Simulation summary

Compound & Symmetry & System & Theory & Remark & Result \\
\hline
ZrAu$_5$P & P4/mmm, #123 & - & PET-MAD-S 1.6 (machine-learned potential) & - & elastic constant C44 8.42 GPa; Poisson's ratio (Hill average) 0.448 \\
La2Cu3Ge & Pmm2 & - & OFR2 & - & computed band gap 0.00 eV \\
Zr$_4$Au & I4/mmm, #139 & - & DFT-r2SCAN & doubtful & Drude plasma energy (in the basal plane) 3.493 eV \\
LaNiCuGa & R3m & -1.5% uniaxial strain along [1-100] & HSE03 & - & volume 19.1 Å³/atom \\
low-pressure Mg$_3$BN$_3$ & - & -0.75% biaxial strain in the (0001) plane & r2SCAN+rVV10 & - & computed band gap 1.86 eV \\
CuAgAl$_2$O$_4$ & I$\bar{4}$, #82 & - & DFT-r2SCAN & - & density 5.089 g/cm³; mean distance to the nearest neighbour 1.886 Å; lattice constant a 4.775 Å; lattice constant c 8.280 Å; mean distance from Ag to its 4 nearest neighbours 2.322 Å; mean distance from Cu to its 4 nearest neighbours 2.188 Å \\
CaTl$_2$I$_4$ & C2/m, #12 & -2.4% uniaxial strain along [010] & DFT-PBEsol & - & static permittivity 11.7 \\
La$_2$GaGe & Fm$\bar{3}$m, #225 & - & AM05 & - & energy of formation -0.59 eV/atom \\